First-principles data

According to binary-encounter-Bethe (BEB) theory on G0W0 levels//ωB97X-D3(BJ), gaseous SnFBr (name: bromofluorotin) (remark: not checked against measurements) has a 100 eV total electron ionisation (EI) cross-section of 8.82 Å², a 200 eV total electron ionisation (EI) cross-section of 6.84 Å², a 500 eV total electron ionisation (EI) cross-section of 3.96 Å² and a 1000 eV total electron ionisation (EI) cross-section of 2.39 Å².
At the r2SCAN on r2SCAN+rVV10 geometries level, the reaction P-O + HCl → P-Cl + H-O of one molecule with one P-O bond in borophosphosilicate glass with three B and two P to 14 Si (modelled as Si28B6P4O75) (mean over 3 typical bonds) (remark: the same calculation in r2SCAN+rVV10 missed its lab check on reaction energies; the glass is a bond-switching model) shows an E(product) − E(empty glass) − E(free molecule) of 0.83 eV.
According to r2SCAN+rVV10, the band of the bend of OH bonded to Si (mixed with the rock of CH3 bonded to C; antisymmetric N-C stretch of CH2 bonded to C and N; the higher in wavenumber of 2 such; one mode per cell) at the reacting site after the step O-SiMe3* + SiH2(NEt2)2 → O-SiH2(NEt2)* + SiMe3(NEt2) (earlier: SiMe3(NMe2) binds at O-H and loses NMe2 as HNMe2) on α-cristobalite SiO2(101) with 4.9 single silanols per nm² (1.6 nm² cell) (remark: not checked against measurements; the product may have lower forms) has an absolute IR intensity A per cell (E-field perpendicular to the surface) of 0.0 km/mol.
According to r2SCAN with half a core hole, an O atom (of a hydroxyl; neighbours Zn at 2.05 Å (which has 5 O), Zn at 2.06 Å (4 O), In at 2.37 Å (5 O); H at 0.966 Å; 0.97 Å from the defect) at interstitial H (charge +1; as a hydroxyl; nearest metals Zn at 2.5 Å, Zn at 2.6 Å, In at 2.8 Å, Zn at 2.8 Å and Zn at 2.9 Å) in amorphous phase of In-Ga-Zn-O with 1:1:2 cation stoichiometry (1 eV smearing, energy calibration from the experimental ZnO peak position) (remark: such values missed their lab check; a learned potential made the glass) has an onset energy of the oxygen K-edge NEXAFS spectrum at the 0.25 Mb level of 533.46 eV, a normalized first moment of the O K-edge XAS spectrum over 528–548 eV of 539.90 eV, an oxygen K-edge absorption peak energy (1st of 3 peaks) of 535.5 eV, an O K-edge NEXAFS peak energy (2nd peak out of 3) of 539.3 eV and an energy position of peak 3 of 3 in the O K-edge absorption spectrum of 546.3 eV.
At the G0W0@ωB97X-D3(BJ)//ωB97X-D3(BJ) level, gaseous MoO2H (name: hydridodioxomolybdenum) (remark: not checked against measurements) shows an ionization energy of occupied level 7, counted from the highest, degenerate levels grouped of 13.6 eV, an ionization energy of occupied level 8, counted from the highest, degenerate levels grouped of 13.9 eV, an ionization energy of occupied level 9, counted from the highest, degenerate levels grouped of 14.4 eV, an ionization energy of occupied level 10, counted from the highest, degenerate levels grouped of 14.7 eV and an ionization energy of occupied level 11, counted from the highest, degenerate levels grouped of 28.3 eV.
At the HSE06 level, O interstitial near the amorphous HfO₂/amorphous Al₂O₃ interface (d = 1.7 Å from interface 1 into a-Al₂O₃, first shell: 2 Al / 1 Hf (charge +2), 3 Al (charge -2)) (remark: one site in one model; a metastable level; its depth differs with its charge; this method missed its lab check) shows a 0/-1 CTL referenced to the VBM of amorphous HfO₂ of 2.52 eV, a trap level (0/-1) below E_C of a-HfO₂ of 3.03 eV, a 0/-1 CTL referenced to the VBM of amorphous Al₂O₃ of 2.61 eV and a trap level (0/-1) below E_C of a-Al₂O₃ of 2.83 eV.
At the DD-PBE0 on HSE06 geometries level, Ag on Si's site in beta-Si3N4 [P63/m] (charge +1, spin 2, about Cs symmetry) (remark: the ground state is unsure) shows a net spin magnetization summed over all Ag sites of 0.62 electrons, a net spin magnetization summed over all N sites of 3.33 electrons and a net spin magnetization summed over all Si sites of 0.04 electrons.
At the HSE06 level, the nitrogen-zirconium pair (N_O–Zr_Al) in α-aluminium oxide (charge +1, spin 1/2, about C1 symmetry, nucleus: Zr with 5 O at 1.97 to 2.17 Å and 1 N at 2.18 Å, part of the defect, 2.18 Å from the atom with the most spin) (remark: the isotropic part is numerically unsure by about 3 MHz; the isotropic part lacks core polarization) shows an isotropic ⁹¹Zr HFCC of -42.1 MHz.
According to LC-ωPBE-D3(BJ)/SMD//B3LYP-D4, the aqueous cleavage of the Si-O bond of Si(CH₂OH)(OH)₂-OSiH₃ (a cluster model of a low-k film or a silane's monolayer) by acid hydrolysis with H₃O⁺ (with 3 extra explicit water molecules and 1 M etchant, via an associative route) (remark: this method missed its lab check; probably too high, as the hydronium must stay beside the bond) has a G(reactant complex) − G(separated reactants) at 25 °C of 24.1 kJ/mol, a ΔG of the adduct intermediate with respect to the separate reactants at 25 °C of 81.5 kJ/mol and a ΔG of the product complex vs. separated reactants (25 °C) of 50.6 kJ/mol.
At the r2SCAN level, a tin-for-magnesium substitution (Sn_Mg) in rock-salt magnesia (N↑ − N↓ equivalent to 1 μB at q = +1 and 0 μB at q = 0) (remark: one charge is never the lowest (negative U); such barriers missed their lab check, and real ones can be far lower) shows an electron capture barrier E_b (classical, CCD, initial charge state q = +1) of 0.15 eV, an E_b (Marcus), electron capture, q = +1 of 0.12 eV, a classical h⁺ capture barrier (CCD curve crossing, q_initial = 0) of 1.17 eV and a hole capture barrier from Marcus theory (initial charge state 0) of 0.99 eV.
According to r2SCAN with a full core hole, an O atom (neighbours Zn at 1.87 Å (which has 3 O), Zn at 1.94 Å (4 O), Zn at 2.03 Å (4 O), Zn at 2.14 Å (4 O); 2.28 Å from the defect) at an O vacancy (charge +2; the missing O was bonded to 1 In and 2 Zn; nearest metals Zn at 2.1 Å, Zn at 2.1 Å, In at 2.5 Å, In at 3.4 Å and Zn at 3.5 Å) in amorphous In-Zn-O with In:Zn = 1:1 (1 eV smearing, energy calibration from the experimental ZnO peak position) (remark: not checked against measurements; a learned potential made the glass) has a σ_peak (O K-edge absorption, 1st of 4 peaks) of 0.81 Mb, a σ_peak (O K-edge, 2nd of 4 peaks) of 1.12 Mb, an O K-edge XANES intensity at the top of peak 3 of 4 (as a cross section) of 0.50 Mb and a σ_abs at the 4th of 4 O K-edge maxima of 0.49 Mb.
According to PBEsol on HSE06 geometries, Mg on In's site next to Ti on In's site in bixbyite In2O3 [Ia-3] (charge +1, spin 1/2, on the In site with 6 O at a mean 2.18 Å and the In site with 6 O at a mean 2.19 Å, about C1 symmetry) (remark: a lower, rearranged state exists) has a net spin magnetization summed over all In sites of 0.00 electrons, a net spin magnetization summed over all Mg sites of 0.00 electrons, a net spin magnetization summed over all O sites of 1.04 electrons and a net spin magnetization summed over all Ti sites of -0.04 electrons.
At the PBEsol on HSE06 geometries level, the arsenic-nitrogen pair (As_C–N_C) in diamond (carbon) (charge +1, spin 1/2, about Cs symmetry, nucleus: As with 1 N at 1.71 Å and 3 C at 1.77 to 1.78 Å, part of the defect, 2.71 Å from the atom with the most spin) shows an eQV_zz/h at the ⁷⁵As nucleus of 108 MHz and a Voronoi spin population of the atom of 0.009 electrons.
At the r2SCAN level, NiAl (nickel monoaluminide) [Pm3̄m] (pure shear stress on the (112) plane in the [111̄] direction) (remark: not checked against measurements; in r2SCAN an instability sets in before the peak) shows an engineering shear strain at peak shear stress of 31.5 %.
According to r2SCAN with semicore states, a Ga atom (bonded to 4 O at 1.81 to 1.89 Å) (the higher in coupling of 2 such) in amorphous Ga-Zn-O with Ga:Zn = 1:1 (pristine, quenched model 6) (remark: such values missed their lab check; a learned potential made the glass) has a NQCC C_Q for Ga-71 of -17.5 MHz.
At the PBEsol on HSE06 geometries level, the copper-sodium pair (Cu_Zn–Na_Zn) in wurtzite zinc(II) oxide [P6₃mc] (charge 0, spin 1, about Cs symmetry, nucleus: O with 1 Cu at 1.93 Å and 3 Zn at 1.99 to 2.02 Å, 1.93 Å from the atom with the most spin) shows an isotropic hyperfine parameter a for ¹⁷O of -3.98 MHz, an A_dip(¹⁷O) (A∥ = A_iso + 2A_dip) of 4.46 MHz, a ¹⁷O nuclear quadrupole coupling e²Qq/h of 1.31 MHz and a Voronoi spin population of the atom of 0.109 electrons.
At the r2SCAN+rVV10 level, the band of the bend of OH bonded to three Ru (mixed with the antisymmetric Ru-O stretch of OH bonded to three Ru; 2 modes per cell) at the reacting site after the step H2O → OH* + H* (H2O dissociates at a bond to H) on bare Ru(0001) (1.0 nm² cell) (remark: such values missed their lab check in r2SCAN+rVV10; the product may have lower forms) shows an intensity-weighted mean harmonic frequency of 467 cm^-1 and a harmonic frequency ω of the deuterated analog (D for H) of 378 cm^-1.
According to r2SCAN+rVV10, the band of the antisymmetric Mo-F stretch of F bonded to Mo and W (mixed with the W-F stretch of F bonded to Mo and W; 2 modes per cell) at the reacting site after the step MoF6 → MoF5* + F* on pristine W(110) (lateral cell size 1.1 nm²) (remark: such values missed their lab check in r2SCAN+rVV10; the product may have lower forms) has a lower end of the band's harmonic frequency range of 477 cm^-1 and a highest harmonic frequency in the band of 504 cm^-1.
At the HISS level, an O vacancy near the interface of Al2O3 on In-terminated InP(001) (4.6 Å into the amorphous Al2O3 from interface 1, the upper cation-terminated (001) face of InP against Al2O3, at a site bonded to 3 Al) (remark: one site in one model; shallow levels aren't counted; a charge may be bound only by the small cell; a lower structure may be missing) shows a stable charge state for E_F from E_V to E_C in InP of 2 e.
At the r2SCAN+rVV10 on rescaled rev-vdW-DF2 geometries level, O migration toward the interior of NiSi at its Ni/Si-terminated (111) facet (lattice setting b < a < c, 1.3 × 10¹⁴ O atoms/cm², initial state the most stable site at depth ≤ 2.15 Å, final state the most stable site at depth 2.15–4.3 Å) (remark: not checked against measurements; a host atom moved far off its site; metastable, as a structure with a displaced host atom lies over 1 eV lower; the saddle leads to a state with a displaced host atom; not the effective barrier, as the route passes a lower minimum that would trap the atom) shows an energy of the saddle point relative to the starting site, without zero-point energy of 0.48 eV.
According to LAK on r2SCAN geometries, an O atom (bonded to 2 In and 2 Zn; 3.90 Å from the defect) at interstitial H (charge +1; as a hydroxyl; nearest metals Zn at 2.4 Å, Ga at 2.5 Å, Zn at 2.5 Å, In at 2.9 Å and In at 3.1 Å) in amorphous phase of In-Ga-Zn-O with 3:2:1 cation stoichiometry (remark: such values missed their lab check; a learned potential made the glass) has a ¹⁷O quadrupolar coupling constant C_Q of 2.34 MHz.
At the HSE06 on r2SCAN geometries level, a Ga atom (bonded to 4 O; 3.59 Å from the defect) at an O vacancy holding one H (charge +1; as H on metal; the missing O was bonded to 1 In, 1 Ga and 1 Zn; nearest metals Zn at 2.0 Å, Ga at 2.0 Å, In at 2.9 Å, Ga at 3.1 Å and Ga at 3.2 Å) in amorphous phase of In-Ga-Zn-O with 1:2:1 cation stoichiometry (remark: such values missed their lab check; a learned potential made the glass) shows a NQCC C_Q for Ga-71 of 9.4 MHz.
According to ωB97X-D3(BJ), the gas-phase reaction Rh(hfac)(CO)₂ + H₂O → RhH(hfac)(OH)(CO)₂ (hfac: hexafluoroacetylacetonate) has an internuclear distance R(O-H) of the ruptured bond in the reaction product of 2.52 Å, a Mayer's bond order for the ruptured oxygen-hydrogen bond in the reaction product of 0.00, a new Rh–O bond length in the product of 1.96 Å, a product Mayer bond order for the newly created Rh–O bond of 0.89, a new Rh–H bond length in the product of 1.53 Å and a product Mayer bond order for the newly created Rh–H bond of 0.91.
According to ωB97X-D3(BJ), the gas-phase reaction Ru(C2H5)Cp(CO)2 + Si(OH)3(Si(OH)3) → Ru(Si(OH)3)(C2H5)(CO)2 + Si(OH)3(cyclo[CHCHCHCHCH]) (second reactant: a molecular model of an oxygen vacancy, which is an Si-Si bond; surface modeled: silica) has a R_Ru–C (reacting bond in reactant 1) of 2.25 Å, a first-reactant Mayer bond order for the Ru–C bond that undergoes reaction of 1.82, a Hirshfeld charge of Ru in the first reactant of 0.33 e, a bond length r(Si–Si) for the reacting bond of reactant 2 of 2.32 Å, a second-reactant Si–Si Mayer bond order for the bond that reacts of 0.88 and a partial atomic charge (Hirshfeld) on the reacting silicon of the second reactant of 0.42 e.